Calculated properties

Within HSE06 with spin–orbit coupling, electrons in Li3Zn2SbO6 (space group C2/m) is found to have a highest power factor over relaxation time (300 K) of 2.7 ×10¹⁰ W/(m K² s), a highest power factor over relaxation time (600 K) of 7.5 ×10¹⁰ W/(m K² s) and a highest power factor over relaxation time (900 K) of 13 ×10¹⁰ W/(m K² s).
The Ca 2p core level of CaNb2O6 (space group Pbcn) (reference: calcium, in space group 225) was studied in DFT-r2SCAN, where its binding energy from the valence band top equals 343.52 eV, its binding energy shift equals -2.68 eV, its initial state part of the shift equals -5.32 eV and its screening part of the shift equals 2.64 eV.